Simulation summary

1. B at the Σ11 (332)[1-10] symmetric tilt grain boundary in bcc W, most stable site, one solute atom per 0.94 nm²: r²SCAN solute-to-nearest-W distance for the B solute 2.16 angstrom, q_Bader of the B solute -1.13 e, Voronoi volume of the B solute 11.3 Å³